Task: estimate the r2SCAN+rVV10 result for the band of the Rh-N stretch of NH2 bonded to N and Rh (mixed with the skeletal bend at NH bonded to N and two Rh; one mode per cell) at the reacting site after the step N2H4 → NHNH2* + H* (N2H4 dissociates at a bond to H) on clean Rh(111) surface (1.0 nm² per periodic cell) (remark: not checked against measurements; the product may have lower forms).
Answer: infrared intensity (per cell, field normal to the surface) 0.1 km/mol

Q: What does rev-vdW-DF2 give for the band of the N-H stretch of hydrogen-bonded NH bonded to two Si (one mode per cell) at the reacting site after the step Ru(dmbd)(CO)3 → Ru(dmbd)(CO)2* + CO (dmbd = 2,3-dimethylbutadiene) on β-Si3N4(0001) (NH2: 6.0 nm⁻², NH: 6.0 nm⁻²) (1.5 nm² per periodic cell) (remark: not checked against measurements; the product may have lower forms)?
A: The infrared intensity (per cell, field normal to the surface) is 4.0 km/mol.

Q: What does DFT (PBEsol) give for the band of the O-H stretch of hydrogen-bonded OH bonded to Ga and In (one mode per cell) at the reacting site before the step O-H* + O-AlMe2* → (O)2AlMe* + CH4 (earlier: AlMe3 monomer binds at O-H and loses Me as CH4) on amorphous InGaZnO4 slab bearing 6.9 OH per square nanometer of surface (1.2 nm² per periodic cell) (remark: not checked against measurements; one small patch, and a learned potential made the glass)?
A: The infrared intensity (per cell, field normal to the surface) is 20 km/mol.

Task: estimate the r2SCAN+rVV10 result for the band of the Si-H stretch of SiH2 bonded to two Si (2 modes per cell) at the reacting site after the step Si2H6(g) → Si2H5* + H* (at the two atoms of one dimer (bare Si and bare Si)) on clean, 2×1-reconstructed (001) face of silicon (2.4 nm² per periodic cell) (remark: not checked against measurements; the product may have lower forms).
Answer: infrared intensity (per cell, field normal to the surface) 12 km/mol

Task: estimate the rev-vdW-DF2 result for the band of the bend of CH bonded to two C and Hf (mixed with the C-C stretch of CH bonded to two C and Hf; the 4th highest in wavenumber of 6 such; 2 modes per cell) at the reacting site after the step O-H* + (O)2Hf(C5H5)(NMe2)* → (O)3Hf(C5H5)* + HNMe2 (earlier: HfCp(NMe2)3 binds at O-H and loses NMe2 as HNMe2, then the grafted group loses NMe2 as HNMe2 to another O-H) on amorphous SiO2 slab bearing 4.1 OH per square nanometer of surface (1.5 nm² per periodic cell) (remark: not checked against measurements; one small patch, and a learned potential made the glass; the product may have lower forms).
Answer: infrared intensity (per cell, field normal to the surface) 8.4 km/mol

Q: What does r2SCAN+rVV10 give for the band of the antisymmetric C-H stretch of CH3 bonded to three Ru (2 modes per cell) at the reacting site after the step OMe* → O* + CH3* (earlier: OMe is adsorbed alone) on bare Ru(0001) (1.0 nm² cell) (remark: not checked against measurements; the product may have lower forms)?
A: The infrared intensity (per cell, field normal to the surface) is 0.0 km/mol.

Q: What does r2SCAN+rVV10 give for the band of the symmetric Mo-Si stretch of SiH bonded to four Mo (one mode per cell) at the reacting site after the step SiH3* → SiH2* + H* (earlier: SiH4 dissociates at its bond to H) on clean Mo(110) surface (1.1 nm² per periodic cell) (remark: not checked against measurements; the product may have lower forms)?
A: The infrared intensity (per cell, field normal to the surface) is 1.5 km/mol.

Task: estimate the r2SCAN+rVV10 result for the band of the Hf-N stretch of N bonded to two C and Hf (mixed with the rock of CH3 bonded to N; 2 modes per cell) at the reacting site after the step N-H* + Hf(NMe2)4 → N-Hf(NMe2)3* + HNMe2 on AlN(10-10), with one NH2 on each top Al and one H on each top N (0.9 nm² cell) (remark: not checked against measurements; noisy force constants; the product may have lower forms).
Answer: infrared intensity (per cell, field normal to the surface) 7.1 km/mol

Task: estimate the DFT (PBEsol) result for the band of the C-C stretch of CH bonded to two C and W (the 2nd highest in wavenumber of 3 such; one mode per cell) at the reacting site after the step aniline → NHPh* + H* (aniline dissociates at a bond to H) on clean W(110) surface (1.1 nm² per periodic cell) (remark: not checked against measurements; the product may have lower forms).
Answer: infrared intensity (per cell, field normal to the surface) 0.0 km/mol

Task: estimate the DFT (PBEsol) result for the band of the bend of CH bonded to two C (mixed with the bend of CH bonded to two C and Cu; bend of NH bonded to C and two Cu; the 2nd highest in wavenumber of 8 such; one mode per cell) at the reacting site after the step aniline → NHPh* + H* (aniline dissociates at a bond to H) on clean Cu(111) surface (0.9 nm² per periodic cell) (remark: not checked against measurements; the product may have lower forms).
Answer: infrared intensity (per cell, field normal to the surface) 1.2 km/mol

Task: estimate the rev-vdW-DF2 result for the band of the symmetric N-C stretch of CH3 bonded to N (4 modes per cell) at the reacting site after the step Hf(NMe2)4 → Hf(NMe2)3* + NMe2* on clean Ir(111) surface (1.0 nm² per periodic cell) (remark: not checked against measurements; the product may have lower forms).
Answer: infrared intensity (per cell, field normal to the surface) 45 km/mol

Task: estimate the r2SCAN+rVV10 result for the band of the Mo-Cl stretch of Cl bonded to two Co and Mo (one mode per cell) at the reacting site after the step MoCl5 → MoCl4* + Cl* on clean Co(0001) surface (0.8 nm² per periodic cell) (remark: not checked against measurements; the product may have lower forms).
Answer: infrared intensity (per cell, field normal to the surface) 0.1 km/mol

Q: What does DFT (PBEsol) give for the band of the scissor of NH2 bonded to two Hf (one mode per cell) at the reacting site before the step N-H* + SiMe3(NMe2) → N-SiMe3* + HNMe2 on aminated monoclinic HfO2(001) with 3.8 bridging NH2 and 3.8 bridging OH per nm² (1.1 nm² per periodic cell) (remark: not checked against measurements; rough, from few k-points)?
A: The infrared intensity (per cell, summed over both in-plane directions) is 3.6 km/mol.

Q: What does DFT (PBEsol) give for the band of the O-H stretch of hydrogen-bonded OH bonded to two Al (one mode per cell) at the reacting site before the step Ru(dmbd)(CO)3 → Ru(dmbd)(CO)2* + CO (dmbd = 2,3-dimethylbutadiene) on hydroxylated α-Al2O3(0001), with 15.3 bridging OH per nm² (1.4 nm² cell) (remark: not checked against measurements; rough, from few k-points)?
A: The infrared intensity (per cell, summed over both in-plane directions) is 700 km/mol.

Task: estimate the DFT (PBEsol) result for the band of the rock of CH3 bonded to N (mixed with the rock of CH3 bonded to C; the lower in wavenumber of 2 such; 4 modes per cell) at the reacting site after the step Ge-H* + Hf(NEtMe)4 → Ge-Hf(NEtMe)3* + HNEtMe on hydrogen-terminated germanium (100)-(2×1) with one hydrogen atom at each end of every dimer (1.3 nm² per periodic cell) (remark: not checked against measurements; the product may have lower forms).
Answer: infrared intensity (per cell, field normal to the surface) 1.0 km/mol

Q: What does r2SCAN+rVV10 give for the band of the rock of CH3 bonded to Si (the highest in wavenumber of 3 such; 3 modes per cell) at the reacting site after the step O-H* + SiMe3(NMe2) → O-SiMe3* + HNMe2 on GaAs(110) fully covered with Ga–OH and As–H groups (one adsorbate per top-layer Ga or As) (1.4 nm² per periodic cell) (remark: not checked against measurements; the product may have lower forms)?
A: The infrared intensity (per cell, field normal to the surface) is 15 km/mol.